First-principles data

formula; space group; case; theory; remark; result
bare Ru(0001); -; "reaction [C2H3O2]* + Ru(cymene)(chd) → [C2H3O2]Ru(cymene)* + chd (Ru(cymene)(chd) = (1,3-cyclohexadiene)(p-cymene)ruthenium) at a full inhibitor layer of acetic acid (bound by AcOH → C2H3O2* + ½ H2; 7.6 per nm²), less one molecule per cell,, 1.57 nm² cell"; r2SCAN+rVV10; "a spectator ligand has slipped on or left its metal; an unconfirmed saddle"; "transition-state Ru–O distance (reacting atoms) 2.12 Å; shortest reacting Ru–C bond distance in the transition-state structure, of 4 2.18 Å; longest reacting Ru–C distance at the TS (of 4) 3.04 Å"
Sb adatom on porous free-standing graphene lacking one six-atom ring, the 6 dangling-bond edge atoms each capped by one H; -; -; r2SCAN+rVV10; "not checked against measurements; assumes that the spin changes freely"; barrier to cross the sheet from its landing position 1.57 eV
Ta; Im-3m, no. 229; N_i; LAK + defect scattering theory; -; specific residual resistivity (dilute limit) 5.27 μΩ cm per at.%
Ti(0001) with its terrace covered by 0.8 F per nm²; -; etch step *Ti + *F → TiF(g) (the Ti is an adatom, and takes F from the terrace), cell area 1.19 nm²; r2SCAN+rVV10; r2SCAN+rVV10's magnetism here may be an artefact; "interatomic Ti-F distance in the activated complex (bond made by the reaction) 2.32 Å; Ti–F separation at the saddle point (shortest of 3 bonds broken in the reaction) 2.10 Å; Ti–F separation at the saddle point (longest of 3 bonds broken in the reaction) 2.62 Å; lower bound on the imaginary frequency of the transition state 114 cm^-1"
gaseous VMe3⁺; -; quartet, rearranged, cation of: trimethylvanadium; ωB97X-D3(BJ); -; V-C distance (min.) 2.023 Å
Si(100)-(2×1):Cl with one Cl on each dimer atom; -; "etch step (*Si)SiCl3 → *SiCl + SiCl2(g) (SiCl2 leaving; once the site has reacted with 2 Cl2; Ge in place of one of the site's Si neighbours), cell area 1.18 nm²"; RPBE//r2SCAN+rVV10; "r2SCAN+rVV10 missed its lab check on desorption; includes the strain of a crowded layer"; "ΔEr for forming the separated products -0.70 eV; E_des(product) -0.72 eV"
OH-covered Cu2O(100) (5.6 bridging OH per nm²), a model for native Cu oxide; -; reaction O-H* + Ru(EtCp)(dmpd) → O-Ru(dmpd)* + EtCpH (Ru(EtCp)(dmpd) = (2,4-dimethylpentadienyl)(ethylcyclopentadienyl)ruthenium), supercell area of 1.43 nm²; r2SCAN+rVV10; not checked against measurements; "reaction energy from the separated reactants to the adsorbed products 0.02 eV; reaction energy from the separated reactants to the separated products 1.41 eV; ΔE, separated reactants → separated products, annealed surface 0.99 eV; energy of desorption of the volatile product 1.39 eV"
amorphous InGaZnO4 (cooled at 3 K/ps); -; "O atom (bonded to 1 In and 2 Ga; 3.04 Å from the defect) at an O vacancy (charge 0; the missing O was bonded to 3 In; nearest metals In at 1.7 Å, In at 2.1 Å, In at 2.4 Å, Ga at 2.9 Å and Ga at 3.5 Å)"; HSE06 on r2SCAN geometries; "such values missed their lab check; a learned potential made the glass"; NQCC C_Q for ¹⁷O 2.62 MHz
gaseous ScH2⁻; -; singlet, anion of: scandium dihydride; ωB97X-D3(BJ); -; ZPVE 0.184 eV
the reaction SiH2F2* → SiH2F* + F* on Si-terminated C49-TiSi2(021) (axes a < c < b); -; -; harmonic transition-state theory on RPBE//rev-vdW-DF2; the reactant is unbound in this method, so this means little; "log10(kf/s⁻¹) at 200 °C 3.6; log10(kf/s⁻¹) at 300 °C 5.0; log10(kf/s⁻¹) at 400 °C 6.0"
beta-Ga2O3; -; Mg_Ga, charge -1, on the Ga site with 6 O at 1.94 to 2.07 Å, atom: Ga with 6 O at 1.90 to 2.11 Å, 3.0 Å from the defect; HSE06 ΔSCF on r2SCAN geometries; such values missed their lab check, which had only other elements; "Ga 2p binding energy shift with respect to the corresponding site in the pristine bulk -0.50 eV; Ga 2p XPS chemical shift vs. the mean of all gallium sites in the defect-free crystal -0.55 eV"
α-cristobalite SiO2(101) with 4.9 Q³ silanols/nm²; -; "O atom (in C2H7O3Si; bonded to C and Si; one of 2 alike) of the adsorbed product of the step O-Si(nPr)(OMe)2* + H2O → O-Si(OH)(OMe)2* + C3H8 (earlier: Si(nPr)(OMe)3 binds at O-H and loses OMe as MeOH), adsorbed at a surface density of 0.61 × 10¹⁴ per cm²"; r2SCAN on r2SCAN+rVV10 geometries; the product may have lower forms; "ground-state partial charge on O from Bader analysis -1.39 e; net Bader charge of the core-ionized oxygen atom, core-hole charge included -0.76 e; increase in the adsorbate's Bader electron population with the core hole (an overestimate of the charge transfer) 0.09; max–min spread in initial-state O 1s chemical shifts among like atoms 0.27 eV"
gaseous V(OMe)4; -; name: tetramethoxovanadium; ωB97M-V without VV10//ωB97X-D3(BJ); not checked against measurements; average static electronic dipole polarizability 16.2 Å^3
a 3-atom Ta cluster on bare MgO(100); -; lowest form found, unreacted with the surface; r2SCAN+rVV10; this method missed its lab check; "energy gain per atom on clustering of isolated adatoms (positive if clustering is favourable) 2.41 eV; energy to remove one atom from the cluster as an isolated adatom 3.44 eV; per-atom energy with the bulk metal as zero 3.95 eV; average binding energy per atom of the supported cluster, free-atom reference (positive = bound) 4.35 eV"
COH* dissociation into OH* and C* on Mo(321); -; -; harmonic transition-state theory on RPBE//rev-vdW-DF2; -; "log10(kf/s⁻¹) at 200 °C 10.5; log10(kf/s⁻¹) at 300 °C 11.0; log10(kf/s⁻¹) at 400 °C 11.3; log10 of the site-normalized backward rate constant in s⁻¹ at unit coverages, 300 °C -5.1"
In; I4/mmm, no. 139; (110) cleavage, body-centred tetragonal structure, cut between atomic planes 2.28 Å apart; r2SCAN; in r2SCAN the structure is unstable, or nearly so, even before it's strained; "unrelaxed separation energy at an opening displacement of 1.4 Å 0.532 J m-2; unrelaxed separation energy at an opening displacement of 1.9 Å 0.665 J m-2; unrelaxed separation energy at an opening displacement of 2.6 Å 0.773 J m-2; unrelaxed separation energy at an opening displacement of 3.6 Å 0.835 J m-2; rigid separation energy in the large-separation limit 0.856 J m-2"
acac-covered CoSi2(110) with Co/Si termination; -; 1.62 nm² cell, acac: acetylacetonate; rev-vdW-DF2; lies above a mixture of thinner and denser layers in rev-vdW-DF2; "work function of the adsorbate-covered surface at 4.3 per nm² 2.90 eV; Δq_Bader per adsorbate (mean, negative for electron gain) at 4.3 nm⁻² -0.95 e"
wurtzite BeO; -; (V_O + H_i) complex, charge -1, atom: Be with 4 O at 1.60 to 1.65 Å, 3.1 Å from the defect; HSE06 ΔSCF on r2SCAN geometries; such values missed their lab check, which had only other elements; binding-energy shift of the Be 1s photoemission peak from its position in the defect-free material -0.76 eV
AlMe2Cl adsorbed on fluorinated monoclinic HfO2(-111), with 18.3 F per nm²; -; not dissociated, surface concentration 0.76E14 cm-2; RPA+rSE@PBEsol//r2SCAN+rVV10; "not checked against measurements; counts from the monomer, though the vapour can be largely dimers; the surface is metastable, as it has a lower form; a bond of the surface opens"; energy of adsorption, negative when adsorption is favorable -1.40 eV
aqueous-phase deprotonation reaction [Co(H2PO4)(H2O)5]²⁺ → [Co(HPO4)(H2O)5]⁺ + H⁺; -; ligand, in any protonation state: phosphate; ωB97M-V/C-PCM//B3LYP-D4 with no outer waters and a literature proton hydration energy; the same calculation in ωB97M-V/SMD missed its lab check; pK_a at 25 °C -5.3
the gas-phase dissociative electron attachment e⁻ + WCp2 → WCp + Cp⁻; -; -; PBE0-D3(BJ)//ωB97X-D3(BJ); "not checked against measurements; a ground state's spin is unsure; a structure keeps a stray imaginary mode"; thermochemical threshold at 0 K 4.10 eV
pseudomorphic Pd on V(100); -; -; RPBE; "the same calculation in r2SCAN+rVV10 missed its lab check on wetting; the slab's magnetism may be an artefact"; "−E_ads per atom for the first monolayer, relative to free atoms (positive = bound) 4.30 eV; energy cost per atom of placing the first monolayer in the second layer, with the substrate's top layer above it 1.04 eV"
germanium-doped Hf0.5Zr0.5O2 in the polar Pca2_1 phase, Ge on 6.25% of cation sites; -; epitaxial constraint: polar phase (001), biaxial strain 0%, orientation of lowest energy for this phase, 1 SQS, Hf15Zr15Ge2O64; r2SCAN+rVV10; -; "cell volume per cation 33.44 Å^3; half the trace of the in-plane stress tensor (tensile positive) 0.1 GPa"
polar orthorhombic (Pca21) Hf0.5Zr0.5O2 with Be on 3.12% of the cation sites and compensating vacancies on 1.56% of the O sites; -; (111) film at -2% biaxial strain, one quasi-random Zr16Hf15BeO63 cell, single domain, axis 1 the long one and 3 along the polarization as counted from fluorite; PBEsol; not checked against measurements; effective d33 of a film clamped by its substrate, along the film normal -3.15 pm/V
amorphous InGaZnO_x (In/Ga/Zn molar ratio 2/1/1); -; "In atom (bonded to 5 O; 3.10 Å from the defect) at interstitial H (charge -1; as H on metal; nearest metals Ga at 1.8 Å, In at 2.0 Å, Zn at 2.5 Å, In at 3.1 Å and Ga at 3.2 Å)"; LAK on r2SCAN geometries; "such values missed their lab check, which had only other elements; a learned potential made the glass; usually not the lowest form at this charge; the sign means little, as η is near 1"; C_Q (e²qQ/h) of ¹¹⁵In -218 MHz
the gas-phase reaction Mo(NEtMe)5 → Mo(NEtMe)4 + NEtMe; -; -; r2SCAN-D4//PBE0-D3(BJ); not checked against measurements; bond dissociation enthalpy at 298 K 133.6 kJ/mol
the gas-phase reaction Mo(NEtMe)4 → Mo(NHMe)(NEtMe)3 + C2H4; -; -; PBE0-D3(BJ); not checked against measurements; "single-step enthalpy barrier at 298 K 272.2 kJ/mol; ΔS^‡ for one step at 298 K, 1 bar 8 J/(mol K)"
SiH2Cl adsorbed on Ni/Si-terminated NiSi(111) precovered with 2.6 Si per nm²; -; 1.16 nm² cell; rev-vdW-DF2; -; "net Bader charge of the adsorbate 0.01 e; ΔΦ_ads 0.01 eV; top harmonic vibrational frequency of the adsorbed species 2162 cm^-1"
polar orthorhombic (Pca21) ZrO2 with Be on 3.12% of the cation sites and compensating vacancies on 1.56% of the O sites; -; (111) film at 0% biaxial strain, one quasi-random Zr31BeO63 cell; r2SCAN; not checked against measurements; "lattice constant a 5.291 Å; cell length b 5.086 Å; unit-cell edge c 5.079 Å"
surface reaction cyclo[CH(SiCl3)CHCHCHCH]* → cyclo[CH(SiCl2)CHCHCHCH]* + Cl* over the Si-terminated (10-12) plane of NbSi2; -; -; rev-vdW-DF2; the surface itself rearranges; "length of the breaking Si-Cl bond in the transition state 3.12 Å; absolute value of the transition-state imaginary frequency, frozen slab 107 cm^-1; Bader charge on the adsorbate in the transition state (net) -1.85 e; ZPE(TS) − ZPE(reactant state) -0.06 eV"
B4 ZnO; -; (Si_Zn + V_Zn) complex, charge +2, spin 1, about Cs symmetry, nucleus: Si with 4 O at 1.62 to 1.68 Å, part of the defect, 4.85 Å from the atom with the most spin; r2SCAN on HSE06 geometries; -; spin density integrated over the atom's Voronoi cell 0.000 electrons
gas-phase ion-pair formation e⁻ + MoCl3(PMe3) → MoCl3⁻ + PMe3⁺ + e⁻; -; -; B2GP-PLYP-D3(BJ)//ωB97X-D3(BJ); "not checked against measurements; a ground state's spin is unsure"; thermochemical threshold at 0 K 6.90 eV